Computed values

Compound, System, Method, Remark, "Formation energy relative to Al(s), CH₄(g), NH₃(g) and H₂(g) [eV]"
Al(Me-amd)(C₂H₅) on the Al-terminated NiAl(100) surface, "Me-amd: N,N'-dimethylacetamidinate", rev-vdW-DF2, this method missed its lab check, 1.88